First-principles data

r2SCAN meta-GGA run on RhZrSc2 (#123) finished: interband ε2 at 3 eV = 9.8, interband ε2 at 5 eV = 8.1
r2SCAN meta-GGA run on MnV3Ti2 (#166) finished: interband ε2 at 3 eV = 21, interband ε2 at 5 eV = 9.7
r2SCAN meta-GGA run on Pu2C3-type Y2C3 finished: interband ε2 at 0.5 eV = 47, interband ε2 at 0.75 eV = 50, interband ε2 at 1 eV = 46, interband ε2 at 1.25 eV = 30, interband ε2 at 1.5 eV = 30, interband ε2 at 2 eV = 9.1
r2SCAN meta-GGA run on In2Ca2Sr2N (#141) finished: interband ε2 at 3 eV = 9.4, interband ε2 at 5 eV = 4.7
r²SCAN+rVV10 run on SrSn2As2 (R-3m) finished: interband ε2 at 3 eV = 26, interband ε2 at 5 eV = 6.1
r2SCAN meta-GGA run on LaScCu2Ge2 (P-3m1) finished: interband ε2 at 0.5 eV = 31, interband ε2 at 0.75 eV = 23, interband ε2 at 1 eV = 21, interband ε2 at 1.25 eV = 18, interband ε2 at 1.5 eV = 17, interband ε2 at 2 eV = 15
r2SCAN meta-GGA run on Zr2Ti2GaC3 (P63/mmc) finished: interband ε2 at 0.5 eV = 33, interband ε2 at 0.75 eV = 31, interband ε2 at 1 eV = 28, interband ε2 at 1.25 eV = 25, interband ε2 at 1.5 eV = 23, interband ε2 at 2 eV = 17
r2SCAN meta-GGA run on Sr2Pd4In3 (Cmce) finished: interband ε2 at 3 eV = 7.4, interband ε2 at 5 eV = 4.6